Simulation summary

| formula | system | functional | remark | result |
|---|---|---|---|---|
| a-SiO2/a-InGaZnO4 stack (model 2) | Si atom (bonded to 4 O at 1.58 to 1.78 Å; 2.8 Å from the defect's centre; 5.4 Å into the amorphous SiO2 from the interface) at an O vacancy (charge +2; 5.7 Å into the amorphous SiO2 from the interface) in a stack | r2SCAN ΔSCF on HSE06 geometries | atoms' shifts narrowly missed their lab check; one small model of the interface; atoms move off their sites; the frozen core made Si's shifts 12% too large in test molecules | Si 2p CLS vs. the same atom with the defect absent 2.18 eV |
| In-Ga-O in the amorphous phase (In:Ga at. ratio 1:5) | O atom (bonded to 3 Ga; 2.74 Å from the defect) at interstitial H (charge -1; as a hydroxyl; nearest metals Ga at 2.2 Å, In at 2.6 Å, Ga at 2.8 Å, Ga at 2.8 Å and Ga at 3.1 Å) | r2SCAN | not checked against measurements; a learned potential made the glass; metals trap two of the electrons, and in HSE06 such forms are almost never as stable as charge +1; includes a lasting rearrangement of the glass; without the cell's charged background, about 0.2 eV higher per unit of positive charge; with the core hole its sign may differ | initial-state O 1s core-level binding energy shift relative to the O average in the defect-free film -0.08 eV; initial-state chemical shift of the O 1s XPS binding energy from the same atom's defect-free value 0.05 eV |
| amorphous SiO2 after drying, with 1.4 free OH/nm² and exposed, strained Si centers | N atom (bonded to 2 H and C, and to Si of the surface; donating an H bond to O) of intact adsorbed (3-aminopropyl)triethoxysilane, surface coverage 0.69 nm⁻² | r2SCAN on r2SCAN+rVV10 geometries | one small patch, and a learned potential made the glass; the surface is metastable, as it has a lower form | Bader charge on N in the ground state -1.38 e; net Bader charge of the core-ionized nitrogen atom, core-hole charge included -1.36 e; extra electrons in the adsorbate's Bader volumes with the core hole relative to the ground state (overestimate of charge transfer) 0.15 |
| hydrogenated amorphous carbon (a-C:H) with 36% H (modelled as C96H54) | reaction C=C + NH3 → C(NH2)-CH of one molecule with one C=C bond, at one 1.36 Å bond picked for a low transition state, with the attacked C bonded to 3 C, and the double bond's other C to 3 C at angles of 117° and 124° to the bond | r2SCAN+rVV10 | this method missed its lab check on reaction energies; the glass is a bond-switching model | energy of reaction from the separated gas molecule and glass, negative when energetically favored -0.33 eV |